[r2SCAN+rVV10] ZrS3(001) grown on SiC(110) (F-43m): work of separation = 0.790 J/m², shortest distance across = 1.85 Å, interface dipole = 0.0344 eV